formula	symmetry	case	theory	mean outward relaxation of the nearest neighbours around the defect [angstrom]	maximum displacement of a host atom from its unrelaxed position [angstrom]
Nb6RhAu	Pm-3	neutral Rh-on-Au antisite, 32-atom cell	DFT (r2SCAN)	-0.030	0.030